First-principles data

ordered HgTe₀.₅S₀.₅ [R-3m]
functional: r2SCAN
mean density of states in a window of roughly ±0.2 eV centred on EF: 0.474 states/eV per atom
average band velocity magnitude at EF: 5.731 10⁵ m/s

Cl₆TiV [P-31m], +0.8% axial strain in the [0001] direction
functional: vdW-DF-cx
mean density of states in a window of roughly ±0.2 eV centred on EF: 0.658 states/eV per atom
spin polarization around the Fermi energy: 70.86 %
largest single-site spin moment (m_max): 1.861 μB

AsBrCd₂ [P-6m2], in the Cd₂AsI lattice
functional: PBE
mean density of states in a window of roughly ±0.2 eV centred on EF: 0.257 states/eV per atom
average band velocity magnitude at EF: 3.937 10⁵ m/s

V2HfTa2C5 [Immm]
functional: PBEsol
remark: doubtful: the k-mesh, or the interpolation on it, may be too coarse
mean density of states in a window of roughly ±0.2 eV centred on EF: 0.370 states/eV per atom